DFT results

Formula, Case, Theory, Remark, Result
gas-phase reaction Ir(allyl)(cod) + NH3 → Ir(NH2)(cod) + propene, "cod: 1,5-cyclooctadiene", r2SCAN-D4//PBE0-D3(BJ), not checked against measurements; the saddle lies below the separated products; the barrier from the reactants' complex may be much higher, one-step activation enthalpy at 298 K relative to the separated reactants 33.9 kJ mol⁻¹
gas-phase reaction TiCp2(NMe2)2 → TiCp2H(NMe2) + MeN=CH2, -, PBE0-D3(BJ), not checked against measurements, "single-step barrier height in enthalpy at 298 K 190.9 kJ mol⁻¹; ΔS^‡ for one step at 298 K, 1 bar -17 J/(mol K)"
gas-phase oxidative addition Pt(acac)2 + Si2H6 → Pt(SiH3)2(acac)2, acac: acetylacetonate, ωB97M-V//ωB97X-D3(BJ), this method missed its lab check on activation energies, H(TS) − H(separated reactants) at 298 K on the singlet (S = 0) surface 102.5 kJ mol⁻¹
gas-phase reaction Nb(NtBu)(NEt2)3 + HF → Nb(NtBu)F(NEt2)2 + HNEt2, -, ωB97M(2)//PBE0-D3(BJ), not checked against measurements; the reactants first form a complex; the barrier from the reactants' complex may be much higher, one-step activation enthalpy at 298 K relative to the separated reactants -38.4 kJ mol⁻¹
gas-phase reaction Al(CH3CH(CH2)CH3)2Cp → AlH(CH3CH(CH2)CH3)Cp + CH3C(CH2)CH3, -, r2SCAN+rVV10//PBE0-D3(BJ), the same calculation in ωB97M-V missed its lab check on main-group barriers, activation enthalpy of an individual reaction step at 298 K 115.8 kJ mol⁻¹
the gas-phase reaction Co(dmap)2 + H2O → Co(OH)(dmap) + Hdmap, dmap: 1-dimethylamino-2-propoxo, ωB97M-V//PBE0-D3(BJ), not checked against measurements; the saddle lies below the separated products; spin-contaminated; the products need a change of spin; the barrier from the reactants' complex may be much higher, "one-step activation enthalpy at 298 K relative to the separated reactants 11.2 kJ mol⁻¹; ΔG^‡ at 298 K, 1 bar for one step, referenced to isolated reactants 58 kJ mol⁻¹; ΔG^‡ at 500 K, 1 bar for one step, referenced to isolated reactants 89 kJ mol⁻¹; ΔG^‡ at 700 K, 1 bar for one step, referenced to isolated reactants 121 kJ mol⁻¹"
gas-phase reaction Pb(NEtMe)4 → Pb(NHMe)(NEtMe)3 + C2H4, -, ωB97M(2)//PBE0-D3(BJ), not checked against measurements, single-step barrier height in enthalpy at 298 K 249.9 kJ mol⁻¹
MoO2Br2 + SiCl4 → MoO2BrCl + SiBrCl3 (gas-phase ligand exchange), -, PBE0-D3(BJ)//ωB97X-D3(BJ), not checked against measurements, H(TS) − H(separated reactants) at 298 K on the singlet (S = 0) surface 118.9 kJ mol⁻¹
gas-phase ligand exchange Mo((CH3)3CN)2(N(CH3)2)2 + Si2H6 → MoH((CH3)3CN)2(N(CH3)2) + CH3N(CH3)SiH2SiH3, -, ωB97M-V//ωB97X-D3(BJ), not checked against measurements, H(TS) − H(separated reactants) at 298 K on the singlet (S = 0) surface 39.2 kJ mol⁻¹
gas-phase reaction Zr(MeCp)2Me(OMe) → Zr(MeCp)2HMe + HCHO, -, r2SCAN-D4//PBE0-D3(BJ), not checked against measurements; the saddle lies below the separated products, single-step barrier height in enthalpy at 298 K 231.3 kJ mol⁻¹
gas-phase reaction CdEt2 → CdHEt + C2H4, -, ωB97M(2)//PBE0-D3(BJ), not checked against measurements, single-step barrier height in enthalpy at 298 K 211.9 kJ mol⁻¹
gas-phase reaction Ta(NtBu)(NMe2)3 + H2O → Ta(NtBu)(NMe2)2(OH) + HNMe2, -, CCSD(T)//PBE0-D3(BJ), not checked against measurements; the reactants first form a complex; the barrier from the reactants' complex may be much higher, one-step activation enthalpy at 298 K relative to the separated reactants -10.1 kJ mol⁻¹
gas-phase reaction Cd(NEtMe)2 → CdH(NEtMe) + MeN=CHMe, -, r2SCAN-D4//PBE0-D3(BJ), not checked against measurements, single-step barrier height in enthalpy at 298 K 154.9 kJ mol⁻¹
the gas-phase reaction AlH2(dmap) → AlH(CH3N(CH2)CH2CH(CH3)O) + H2, dmap: 1-dimethylamino-2-propoxide, rev-vdW-DF2//PBE0-D3(BJ), the same calculation in ωB97M-V missed its lab check on main-group barriers, activation enthalpy of an individual reaction step at 298 K 200.0 kJ mol⁻¹
the gas-phase addition RuO4 + SiH4 → RuO2(SiH3O)(OH), -, r2SCAN-D4//ωB97X-D3(BJ), not checked against measurements, H(TS) − H(separated reactants) at 298 K on the singlet (S = 0) surface 21.2 kJ mol⁻¹
gas-phase reaction MoO2Br2 + SiF(OH)(OSiH3)2 → MoO(OSiF(OSiH3)2)(OH)Br2, second reactant: a molecular model of a silanol beside a fluoride; surface modeled: silica, ωB97M-V//ωB97X-D3(BJ), not checked against measurements, H(TS) − H(separated reactants) at 298 K on the singlet (S = 0) surface 62.3 kJ mol⁻¹
gas-phase protolysis WH2Cp2 + HI → WHCp2I + H2, -, PBE0-D3(BJ)//ωB97X-D3(BJ), the same calculation in ωB97M-V missed its lab check on activation energies, H(TS) − H(separated reactants) at 298 K on the singlet (S = 0) surface 78.1 kJ mol⁻¹
gas-phase reaction RuHI2 → RuI + HI, -, PBE0-D3(BJ), not checked against measurements; the saddle lies below the separated products, "single-step barrier height in enthalpy at 298 K 136.2 kJ mol⁻¹; ΔS^‡ for one step at 298 K, 1 bar 10 J/(mol K)"
oxidative addition reaction Co(CO)3 + HI → CoHI(CO)3 in the gas phase, -, PW6B95-D3(BJ)//ωB97X-D3(BJ), the same calculation in ωB97M-V missed its lab check on activation energies, ΔH‡(298 K) relative to separated reactants on the doublet surface -25.1 kJ mol⁻¹
gas-phase reaction ZrCp2Me2 + HF → ZrCp2MeF + CH4, -, CCSD(T)//PBE0-D3(BJ), not checked against measurements; the reactants first form a complex; the barrier from the reactants' complex may be much higher, one-step activation enthalpy at 298 K relative to the separated reactants -2.5 kJ mol⁻¹
gas-phase reaction SnH3(NiPr2) → SnH2 + HNiPr2, -, PBE0-D3(BJ), not checked against measurements, "single-step barrier height in enthalpy at 298 K 170.2 kJ mol⁻¹; ΔS^‡ for one step at 298 K, 1 bar 0 J/(mol K)"
homogeneous gas-phase protolytic reaction between ZnCl2 and HCOOH producing Zn(HCOO)Cl and HCl, -, r2SCAN-D4//ωB97X-D3(BJ), the same calculation in ωB97M-V missed its lab check on activation energies; the saddle lies below the separated products, H(TS) − H(separated reactants) at 298 K on the singlet (S = 0) surface -2.1 kJ mol⁻¹
gas-phase reaction Ti(NEtMe)(OMe)3 → TiH(OMe)3 + MeN=CHMe, -, ωB97M(2)//PBE0-D3(BJ), not checked against measurements, single-step barrier height in enthalpy at 298 K 175.1 kJ mol⁻¹
gas-phase reaction Al(iPr-amd)(C2H5)2 → AlH(iPr-amd)(C2H5) + C2H4, "iPr-amd: N,N'-diisopropylacetamidinate", RPBE//PBE0-D3(BJ), the same calculation in ωB97M-V missed its lab check on main-group barriers, activation enthalpy of an individual reaction step at 298 K 198.3 kJ mol⁻¹